DFT (r2SCAN) run on Pt2Al3Si in P4/nmm finished: density = 8.24 g/cm³, energy above competing phases = 45 meV/atom, cohesive energy = 5.32 eV/atom, states at Fermi level = 0.37 per eV per atom
DFT (r2SCAN) run on BPO4 in C222_1 finished: density = 2.86 g/cm³, energy above competing phases = 16 meV/atom, cohesive energy = 5.95 eV/atom; vs lab value: BPO4 (I-4): density 2.81 g/cm³
DFT (r2SCAN) run on ScNi4Si3 in Amm2 finished: density = 6.06 g/cm³, energy above competing phases = 29 meV/atom, cohesive energy = 5.27 eV/atom, states at Fermi level = 0.48 per eV per atom
r2SCAN+rVV10 run on Sc2Sn3N4 in P3m1 finished: density = 6.17 g/cm³, energy above competing phases = 68 meV/atom, cohesive energy = 5.17 eV/atom, states at Fermi level = 0.12 per eV per atom
DFT (r2SCAN) run on SrZn2MoN4 in Ama2 finished: density = 5.41 g/cm³, energy above competing phases = 27 meV/atom, cohesive energy = 4.28 eV/atom
r2SCAN+rVV10 run on LaYNiS5 in Cc finished: density = 4.31 g/cm³, energy above competing phases = 123 meV/atom, cohesive energy = 5.22 eV/atom
r2SCAN+U run on Gd2Ni2O5 in P-1 finished: density = 7.51 g/cm³, energy above competing phases = 100 meV/atom
DFT (r2SCAN) run on CaCeMnFeO6 in P2_1 finished: density = 5.72 g/cm³, cohesive energy = 5.82 eV/atom, states at Fermi level = 0.551 per eV per atom
DFT (r2SCAN) run on NiMo6Te8 in P-1 finished: density = 7.58 g/cm³, energy above competing phases = 95 meV/atom, cohesive energy = 3.96 eV/atom, states at Fermi level = 0.39 per eV per atom
DFT (r2SCAN) run on Nb2Ni3P4 in P-3m1 finished: density = 6.46 g/cm³, energy above competing phases = 30 meV/atom, cohesive energy = 5.24 eV/atom, states at Fermi level = 0.58 per eV per atom
DFT (r2SCAN) run on NiCu3 in R-3m finished: density = 9.25 g/cm³, energy above competing phases = 17 meV/atom, cohesive energy = 4.07 eV/atom, states at Fermi level = 0.58 per eV per atom
DFT (r2SCAN) run on GaZr2MoN5 in P1 finished: density = 6.29 g/cm³, energy above competing phases = 57 meV/atom, cohesive energy = 6.04 eV/atom
r2SCAN+U run on Fe4Hf3O12 in R3m finished: density = 6.86 g/cm³
r2SCAN+rVV10 run on ZrW2N4 in C2/m finished: density = 10.42 g/cm³, cohesive energy = 6.86 eV/atom
DFT (r2SCAN) run on TaBeB in P6_3/mmc finished: density = 11.26 g/cm³, energy above competing phases = 18 meV/atom, cohesive energy = 6.69 eV/atom, states at Fermi level = 0.08 per eV per atom
r2SCAN+rVV10 run on BiRuO5 in P2_1 finished: density = 6.65 g/cm³, energy above competing phases = 135 meV/atom, cohesive energy = 4.30 eV/atom
r2SCAN+U+rVV10 run on Co2HfSnO6 in R3 finished: density = 7.44 g/cm³, energy above competing phases = 79 meV/atom
r2SCAN+rVV10 run on CeScCdH7 in Cm finished: density = 4.98 g/cm³, energy above competing phases = 141 meV/atom, cohesive energy = 2.99 eV/atom, states at Fermi level = 0.15 per eV per atom
DFT (r2SCAN) run on MgTa2Mn in P4/nmm finished: density = 10.62 g/cm³, energy above competing phases = 51 meV/atom, cohesive energy = 5.23 eV/atom, states at Fermi level = 0.49 per eV per atom
DFT (r2SCAN) run on Ba5CuC2O2 in C2/m finished: density = 4.50 g/cm³, energy above competing phases = 66 meV/atom, cohesive energy = 4.59 eV/atom, states at Fermi level = 0.19 per eV per atom
r2SCAN+U run on BaCo4F12 in C2/m finished: density = 4.00 g/cm³, energy above competing phases = 57 meV/atom
r2SCAN+rVV10 run on Zn2PdIrS5 in P2_1 finished: density = 6.05 g/cm³, energy above competing phases = 92 meV/atom, cohesive energy = 4.04 eV/atom
DFT (r2SCAN) run on NbOF in P21/c finished: density = 5.48 g/cm³, energy above competing phases = 110 meV/atom, cohesive energy = 6.12 eV/atom
rev-vdW-DF2 run on ClF in P2_1/c finished: density = 2.42 g/cm³, energy above competing phases = 62 meV/atom